{"compound": "Br solute at the Σ5(210)[001] STGB in bcc Mo", "system": "most energetically favourable site, 1 impurity atom per 0.89 nm²", "method": "DFT-r2SCAN", "minimum Br-Mo distance from the solute [angstrom]": 2.53, "net Bader charge of the Br solute [e]": -0.75, "Voronoi volume of the Br solute [Å^3]": 17.0}